Computed values

Within r2SCAN, the (001) facet of scheelite-type strontium molybdate is found to have an E_vac − E_VBM of 7.40 eV.
The (0001) facet of Zr2N2Se (space group P63/mmc) was studied in r2SCAN, where its E_vac − E_VBM equals 6.29 eV.
Within r2SCAN+rVV10, the (0001) facet of SnSb2Te4 (space group R-3m) is found to have an E_vac − E_VBM of 5.07 eV.
The (103) surface of Ba2MgO3 (space group Fddd) was studied in r2SCAN, where its E_vac − E_VBM equals 2.88 eV.
Within r2SCAN, the (11-1) facet of CoTeO4 (space group P21/c) is found to have an E_vac − E_VBM of 6.59 eV.
Within r2SCAN, the (0001) surface of Ca2MnF6 (space group P-3m1) is found to have an E_vac − E_VBM of 5.76 eV.
Within r2SCAN, the (010) facet of wurtzite-stannite Cu2MnGeS4 is found to have an E_vac − E_VBM of 5.30 eV.
Within r2SCAN+rVV10, the (102) facet of CaCdZn2Te4 (space group I-42m) is found to have an E_vac − E_VBM of 5.48 eV.